DFT results

r2SCAN on r2SCAN+rVV10 geometries run on Mg_Ga–Hf_Ga complex at a (21-30)-oriented 180° domain wall in wurtzite-phase GaN, IDB*, kink density 1 per 2.5 cells, wall displacement via kink migration, defect charge state q = 0, located at (0.333, 0.667, 0) and (-0.667, -0.333, 0) in the non-polar reference (parent) cell, wall coverage one per 87 Å² (remark: not checked against measurements) finished: largest overall uphill energy for the domain wall to get past the defect, easier of the two directions = 1.263 eV, maximum cumulative energy rise as the domain wall passes the defect, harder direction = 1.343 eV, intrinsic domain-wall motion barrier (no defect) for the same wall area = 1.135 eV
r2SCAN+rVV10//rev-vdW-DF2 run on H adatom on Si-terminated IrSi(011) (axes b < a < c) at an Cl precoverage of 5.1 nm⁻², A = 1.57 nm² (remark: the same calculation in rev-vdW-DF2 missed its lab check on clean surfaces) finished: ΔEf (vs. H2(g)) = -0.76 eV, adsorption energy difference from the bare surface (positive if weaker) = -0.24 eV
optB88-vdW//rev-vdW-DF2 run on ethylcyclopentadienyl elimination step Al(CH3CH(CH2)CH3)(EtCp)* ⟶ Al(CH3CH(CH2)CH3)* + EtCp* on a RuAl(110) slab with mixed Al/Ru termination (remark: the same calculation in rev-vdW-DF2 missed its lab check; an adsorbate's ring lies on the surface, and has nearly left its metal) finished: activation energy from the adsorbed reactant = 0.14 eV
r2SCAN+rVV10 run on MgF2(110), ligand transfer F* + Al(CH3)3 → CH3* + AlF(CH3)2, which hands CH3 to a top Mg atom (originally bonded to 5 F; already with 1 CH3 in place of as many F), 1.58 nm² cell (remark: not checked against measurements) finished: ΔE_ads before reaction (negative if bound) = -1.48 eV
DD-PBE0 on HSE06 geometries run on monoclinic HfO2 (P2_1/c, monoclinic), Nb_Hf-Sn_Hf, charge -2, spin 1/2, about C1 symmetry, nucleus: Nb with 7 O at 1.95 to 2.28 Å, part of the defect and with the most spin (remark: transition-metal guests' couplings missed their lab check; much of the isotropic part may be the PAW potential's error; the PAW potential put a test molecule's isotropic part far off; the orbital term is left out, and may be large) finished: ⁹³Nb Fermi contact hyperfine coupling a_iso = -257 MHz
PBEsol on HSE06 geometries run on hexagonal La2O3 (P-3m1), Hf on La's site next to Sr on La's site, charge +1, spin 1/2, about C1 symmetry, nucleus: Sr with 6 O at 2.41 to 2.76 Å, part of the defect, 5.46 Å from the atom with the most spin (remark: a lower, rearranged state exists) finished: CQ(⁸⁷Sr) = 74.7 MHz, N↑ − N↓ in the atom's Voronoi cell = 0.000 electrons
HSE06 run on V_O–2H complex near the interface of m-HfO2(001) on a-SiO2, m-HfO2 side of interface 1, defect-interface separation 2.5 Å (remark: one site in one model; not checked against measurements) finished: passivation reaction energy (negative if exothermic) exchanging atoms with H2 molecules (Fermi level at mid-gap of monoclinic HfO2) = -1.20 eV
r2SCAN+rVV10//rev-vdW-DF2 run on formation of CH3* and OH* from CH3OH* on molybdenum (321) precovered with C6H6 at an areal density of 1.2 × 10¹⁴ cm⁻², A = 1.67 nm² (remark: the same calculation in rev-vdW-DF2 missed its lab check on clean surfaces' barriers; any barrier to entering the layer is left out) finished: Ea,app (from the gas-phase reactant) = -0.34 eV
RPBE//rev-vdW-DF2 run on the reaction SiH4* + F* → SiH3* + HF* on Si-terminated ZrSi2(021) (axes c < a < b) (remark: not checked against measurements) finished: surface reaction energy ΔE, each adsorbate in its own cell = 0.24 eV
HSE06 on r2SCAN geometries run on amorphous In-Ga oxide (In:Ga = 3:1), O atom (bonded to 3 In; to 3 In and 1 Ga without the defect; 2.69 Å from the defect) at interstitial H (charge -1; as a hydroxyl; nearest metals Ga at 2.3 Å, In at 2.4 Å, Ga at 2.6 Å, In at 2.6 Å and In at 3.4 Å) (remark: such values missed their lab check; a learned potential made the glass; it may ionize in a larger cell; metals trap two of the electrons, and in HSE06 such forms are almost never as stable as charge +1) finished: C_Q (e²qQ/h) of ¹⁷O = 6.28 MHz
transition-state theory on r2SCAN+rVV10 with PBEsol's prefactor run on lone Al adatom on 1.5% biaxially compressed Ti(0001) (remark: not checked against measurements; only a scale, as the barrier is under 3 kT) finished: surface-diffusion hop rate per path, lowest-barrier direction, 100 °C = 2.7e+11 s⁻¹, surface-diffusion hop rate per path, lowest-barrier direction, 250 °C = 5.7e+11 s⁻¹, surface-diffusion hop rate per path, lowest-barrier direction, 400 °C = 8.7e+11 s⁻¹
r2SCAN+rVV10 run on α-cristobalite SiO2(101) surface with 2.4 OSi(CH3)3 and 2.4 OH groups per nm², Br atom (bonded to Ti; one of 4 alike) of intact adsorbed TiBr4, adsorption density 0.61 nm⁻² (remark: one of several forms of this termination) finished: length of the Br–Ti bond = 2.36 Å, Δz above the uppermost heavy atom of the adsorbate-free surface = 1.0 Å
r2SCAN+rVV10 run on an SnS-type monolayer of SnGeSSe (Ge and Se above, Sn and S below), in a form with the cell's two metals shifted opposite ways, on the polar form's lattice (remark: not checked against measurements) finished: total-energy difference E − E(polar) = 146.38 meV per 4-atom cell
RPBE run on fcc Au, Re_Au-Va_Au, at the energy minimum of the migration path (remark: the same calculation in PBEsol missed its lab check) finished: minimum principal component of the elastic dipole tensor (positive = expansive) = -8.2 eV, P2, elastic dipole tensor eigenvalue with P1 ≤ P2 ≤ P3 (positive for expansion) = -7.6 eV, elastic dipole tensor, max. principal value (> 0 for expansion) = -7.6 eV
HSE06 on r2SCAN geometries run on gallium zinc oxide (amorphous, 1 Ga per 2 Zn), O atom (bonded to 2 Ga and 2 Zn; 3.40 Å from the defect) at interstitial H (charge +1; as a hydroxyl; nearest metals Ga at 2.5 Å, Zn at 2.6 Å, Zn at 2.7 Å, Ga at 2.8 Å and Zn at 3.0 Å) (remark: such values missed their lab check; a learned potential made the glass; includes a lasting rearrangement of the glass) finished: C_Q (e²qQ/h) of ¹⁷O = 3.27 MHz
ωB97M-V/SMD//B3LYP-D4 run on TS1 (Ga(OH)2(H2O)-NH2 + H3PO4, Ga–N cleavage, GaN cluster model, aq.), 3 further explicit waters, etchant at 1 mol/L, a path on which the metal first binds the new group; at this point: Ga-O forms finished: Wiberg bond index (WBI) for the Ga-N bond to the departing group = 0.46, IAO atomic charge at the Ga centre = 1.37 e, IAO charge on the leaving N = -0.77 e, Wiberg index for the partially formed Ga-O bond = 0.15